trigonal Ag$_3$Al$_2$GaS$_6$ in P31m, trigonal
functional: rev-vdW-DF2
remark: doubtful: it includes the strain energy of another functional's geometry
ΔE$_f$: -0.7 eV/atom

monoclinic RhPtCu$_2$Te$_8$ in C2/m, monoclinic
functional: r2SCAN+D3(BJ)-ATM
ΔE$_f$: -0.2 eV/atom

Lu2TeSeH2 in P-6m2, 1 + 1 superlattice
functional: GGA-PBEsol
ΔE$_f$: -1.3 eV/atom

triclinic In$_2$Ga$_2$Al$_2$SbAs$_5$ in P1, triclinic
functional: GGA-PBEsol
ΔE$_f$: -0.3 eV/atom

tetragonal Mg$_2$PbSiAs$_4$ in I$\bar{4}$, tetragonal
functional: HSE
ΔE$_f$: -0.3 eV/atom

tetragonal Pb$_4$ZnS$_3$Se$_2$ in I4mm, tetragonal
functional: HSE
ΔE$_f$: -0.5 eV/atom

tetragonal ordered GaP$_{0.2}$As$_{0.8}$ in I$\bar{4}$m2, tetragonal
functional: PET-OMAD-S+D3(BJ) (machine-learned potential)
ΔE$_f$: -0.3 eV/atom

hexagonal SrSi$_4$O$_9$ in P$\bar{6}$c2, hexagonal
functional: SevenNet-0 (machine-learned potential)
ΔE$_f$: -2.9 eV/atom

cubic MgRhZnGa in F$\bar{4}$3m, cubic
functional: PET-OMAD-S (machine-learned potential)
ΔE$_f$: -0.3 eV/atom

MgZn6Se5Te2 in R3m
functional: MACE-MPA-0 (machine-learned potential)
ΔE$_f$: -0.7 eV/atom

tetragonal ordered HfIn$_{0.5}$Ga$_{0.5}$ in P4/mmm, tetragonal
functional: WC
ΔE$_f$: -0.3 eV/atom

rhombohedral CsBrF$_2$ in R$\bar{3}$m, rhombohedral
functional: r2SCAN-L
ΔE$_f$: -1.9 eV/atom

In2GaAlAs4 in R3m
functional: GGA-PBEsol
ΔE$_f$: -0.3 eV/atom

trigonal TiAs$_2$O$_6$Br$_2$ in P$\bar{3}$, trigonal
functional: LDA
remark: doubtful: it includes the strain energy of another functional's geometry
ΔE$_f$: -1.6 eV/atom

hexagonal Y$_2$Ni$_2$Te in P$\bar{6}$m2, hexagonal
functional: PET-OMat-S (machine-learned potential)
ΔE$_f$: -0.8 eV/atom

orthorhombic YGaAl$_2$N$_4$ in Pmm2, orthorhombic
functional: GGA-PBEsol
ΔE$_f$: -1.1 eV/atom

hexagonal Nb$_2$MoAlC$_2$ in P6$_3$mc, hexagonal
functional: r²SCAN
ΔE$_f$: -0.5 eV/atom

LaYCu2O4 in P-3m1
functional: r2SCAN+rVV10
remark: doubtful: it includes the strain energy of another functional's geometry
ΔE$_f$: -2.6 eV/atom

monoclinic PbSiC in Cm, monoclinic
functional: r2SCAN+SOC
ΔE$_f$: 0.6 eV/atom

tetragonal TiNbZr$_4$Zn$_6$ in I4/mmm, tetragonal
functional: rev-vdW-DF2
remark: doubtful: it includes the strain energy of another functional's geometry
ΔE$_f$: -0.2 eV/atom

LiPd2H in Fd-3m
functional: GGA-PBEsol
ΔE$_f$: -0.1 eV/atom

orthorhombic TaNb$_2$Au$_6$Ga$_3$ in Cmmm, orthorhombic
functional: r²SCAN
ΔE$_f$: -0.1 eV/atom

orthorhombic ordered Ba$_{0.5}$Sr$_{0.5}$LaAu$_4$ in Immm, orthorhombic
functional: rVV10
remark: doubtful: it includes the strain energy of another functional's geometry
ΔE$_f$: -0.8 eV/atom

Zr4TaAl in Amm2
functional: GGA-PBEsol
ΔE$_f$: -0.1 eV/atom